Simulation summary

Compound	Symmetry	Functional	Remark	Formation energy referenced to the F-43m phases of BeTe and BeS [meV atom⁻¹]
ordered BeTe0.5S0.5	P-4m2, no. 115	DFT (LDA)	doubtful: it includes the strain energy of another functional's geometry	98.79